First-principles data

| Compound | Space group | Case | Functional | Remark | Result | experimental value |
|---|---|---|---|---|---|---|
| La6AsP3Se2 | C2 | +0.8% biaxial strain in the (100) plane | HISS+SOC | - | theoretical bandgap 0.0 eV | - |
| FeSeS | Pmn21 | - | PBEsol+DMFT | - | maximum long-time d-shell magnetic moment in the paramagnetic phase 0.017 μ_B; largest unscreened (instantaneous) d-shell local moment 1.463 μ_B | - |
| ordered LiMg0.5Zn0.5Bi | P-4m2 | on the lattice of Li2MgZnSb2 | HSE06 | - | min. optical phonon freq. at Γ (imag. as negative) 41.79 cm⁻¹ | - |
| Ti2NbSi2 | P4/mbm | - | HSE06 | - | theoretical bandgap 0.0 eV | - |
| CoPS | P213 | - | HSE06 | - | theoretical bandgap 2.1 eV | CoPS (pyrite-type derivative, tetragonal): band gap 0.4 eV (298 K) |
| BiCuSrSe3 | P21/m | - | r²SCAN | without LO-TO splitting | highest optical phonon frequency at Γ 181 cm⁻¹ | - |
| AgRbTe | P4/nmm | - | LDA | - | E_f -0.6 eV/atom | - |
| GaInSrSe4 | I222 | - | r²SCAN+D4 | - | orientationally averaged effective hole mass (harmonic average) 0.761 m_0; maximum phonon frequency at Γ (simulation cell) 268.0 cm⁻¹; alloy formation enthalpy from the I422 parent compounds SrIn2Se4 and SrGa2Se4 3.111 meV per atom | - |